Within GFN1-xTB (tight binding), SnSi2Ge (P3m1) is found to have an atomic volume of 25.1 Å^3/atom.